Formula; System; Functional; Remark; Energy of molecular adsorption, with negative values meaning bound [eV]
bare Mo(110); "Mo(CO)6 adsorbed on a full inhibitor layer of butyltrihydroxysilane (bound by Si(nBu)(OH)3 → SiC4H11O3* + ½ H2; 5.2 per nm²), 1.54 nm² cell"; r²SCAN+rVV10; "not checked against measurements; the reference layer relaxed to a lower form"; -0.39
amorphous HfO2 with 6.7 OH/nm²; dicarbonyl(cyclopentadienyl)cobalt adsorbed, slab cell with a surface area of 1.19 nm²; HSE06-D3(BJ)//r²SCAN+rVV10; "not checked against measurements; one patch of a glass that a learned potential made"; -1.11
clean tungsten (110) surface; "H2 adsorbed on a full inhibitor layer of 1,3-dimethylimidazol-2-ylidene (bound by IMe → C5H7N2* + ½ H2; 3.4 per nm²), slab cell with a surface area of 1.48 nm²"; RPBE//r²SCAN+rVV10; r2SCAN+rVV10 missed its lab check on layers' densities and losses; 0.01
bare Ru(0001); "bis(ethylcyclopentadienyl)ruthenium adsorbed on a full inhibitor layer of imidazole (bound by imidazole → C3H3N2* + ½ H2; 4.4 per nm²), 1.57 nm² cell"; r²SCAN+rVV10; not checked against measurements; -0.65
TiN (100), bare; "MoO2Br2 adsorbed on a full inhibitor layer of acetic acid (bound by AcOH → C2H3O2* + ½ H2; 5.6 per nm²), less one molecule per cell,, slab cell with a surface area of 1.78 nm²"; r²SCAN+rVV10; not checked against measurements; -2.94
disordered RuO2 on Ru(0001) with an OH density of 3.8 nm⁻² (ruthenium native-oxide model); "bis(ethylcyclopentadienyl)ruthenium adsorbed on a full inhibitor layer of pyridine (bound by pyridine → pyridine*; 1.9 per nm²), less one molecule per cell,, slab cell with a surface area of 1.57 nm²"; r²SCAN+rVV10; "not checked against measurements; one patch of a glass that a learned potential made"; -1.42
amorphous WO3 with an OH density of 4.1 nm⁻², as a model of native W oxide; "tetrakis(dimethylamido)hafnium adsorbed on a full inhibitor layer of butylphosphonic acid (bound by BuPO3H2 + OH* → PC4H10O3* + H2O; 1.4 per nm²), slab cell with a surface area of 1.46 nm²"; r²SCAN+rVV10; "not checked against measurements; one patch of a glass that a learned potential made"; -1.50
AlN(0001), with NH2 on three in four of the top Al atoms and NH3 on the rest, carrying the product of N-H* + Ru(acac)2(CO)2 → N-Ru(acac)(CO)2* + Hacac; H2 adsorbed, 1.00 nm² cell; optB88-vdW//r²SCAN+rVV10; "not checked against measurements; the polar slab has an unscreened field; the precursor's own reaction is doubtful"; -0.11
clean platinum (111) surface; "tricarbonyl(trimethylenemethane)ruthenium adsorbed on a full inhibitor layer of pyridine (bound by pyridine → C5H4N* + ½ H2; 4.2 per nm²), slab cell with a surface area of 1.67 nm²"; optB88-vdW//r²SCAN+rVV10; not checked against measurements; -0.63
clean copper (111) surface; Si(NCO)4 adsorbed, slab cell with a surface area of 0.88 nm²; rev-vdW-DF2//r²SCAN+rVV10; this method missed its lab check on desorption; -0.54
Cu2O(100) with 5.6 bridging OH per nm² (a model of copper's native oxide), carrying the product of Ru(cymene)(chd) → C16H21Ru* + H* (by C-H scission, and then H2O leaves to the gas, taking the surface's OH with it); H2 adsorbed, slab cell with a surface area of 1.43 nm²; rev-vdW-DF2//r²SCAN+rVV10; "not checked against measurements; the precursor's own reaction is doubtful"; -0.10
beta-Si3N4 (0001) with 6.0 OH and 6.0 NH groups per nm²; (benzene)(1,3-cyclohexadiene)ruthenium adsorbed, slab cell with a surface area of 1.50 nm²; r²SCAN+rVV10; "not checked against measurements; the slab has a lower form"; -0.77
wz-CoO(0001) with 5.7 bridging OH nm⁻², as a model of the native oxide on cobalt; "MoCl5 adsorbed on a full inhibitor layer of aniline (bound by aniline + OH* → C6H6N* + H2O; 3.6 per nm²), less one molecule per cell,, slab cell with a surface area of 1.40 nm²"; HSE06-D3(BJ)//r²SCAN+rVV10; "not checked against measurements; includes a rearrangement of the surface; the reference layer relaxed to a lower form"; -2.15
α-cristobalite SiO2(101) with 4.9 OCH3 per nm²; MoOCl4 adsorbed, 1.63 nm² cell; optB88-vdW//r²SCAN+rVV10; not checked against measurements; -0.78
p(2×2) asymmetric-dimer structure of clean Ge(100); Si2H6 adsorbed, slab cell with a surface area of 1.28 nm²; r²SCAN+rVV10; -; -0.55
amorphous Al2O3 with 7.2 OH per nm²; "MoCl5 adsorbed on a full inhibitor layer of trimethoxy(phenyl)silane (bound by SiPh(OMe)3 + H* → SiC8H11O2* + CH4O; 1.8 per nm²), less one molecule per cell,, 1.11 nm² cell"; HSE06-D3(BJ)//r²SCAN+rVV10; "not checked against measurements; one patch of a glass that a learned potential made; the slab has a lower form"; -1.80
H-terminated Si(110) (one H per top-layer Si atom); methoxo(methyl)bis(methylcyclopentadienyl)hafnium adsorbed, slab cell with a surface area of 1.25 nm²; ωB97M-V//r²SCAN+rVV10; not checked against measurements; -0.71
hydroxylated rutile SnO2(110), with 4.7 terminal OH and 4.7 bridging OH per nm²; bis(ethylcyclopentadienyl)ruthenium adsorbed, 1.29 nm² cell; r²SCAN+rVV10; "not checked against measurements; an electron probably moves on adsorption; sensitive to the slab's thickness"; -0.90
clean rhodium (111) surface; "tricarbonyl(trimethylenemethane)ruthenium adsorbed on a full inhibitor layer of (dimethylamino)trimethylsilane (bound by SiMe3(NMe2) → SiC5H14N* + ½ H2; 2.0 per nm²), less one molecule per cell,, slab cell with a surface area of 0.99 nm²"; rev-vdW-DF2//r²SCAN+rVV10; "not checked against measurements; crowded by its periodic images; its electronic state is in doubt; r2SCAN+rVV10's magnetism here may be an artefact; the inhibitors move aside, over an unknown barrier"; -2.84
(0001)-oriented hexagonal La2O3 with a hydroxyl-terminated surface carrying 10.0 OH sites per nm²; tricarbonyl(trimethylenemethane)ruthenium adsorbed, slab cell with a surface area of 1.20 nm²; ωB97M-V//r²SCAN+rVV10; "not checked against measurements; includes a rearrangement of the surface; the slab has a lower form; the surface has many forms, and lower ones may exist"; -0.75
bare cubic TaN(100), distorted; MoCl5 adsorbed, slab cell with a surface area of 1.54 nm²; optB88-vdW//r²SCAN+rVV10; "not checked against measurements; a structure isn't fully relaxed; includes a rearrangement of the surface; its electronic state is in doubt; the ideal slab's distortion is peculiar to this cell"; -7.48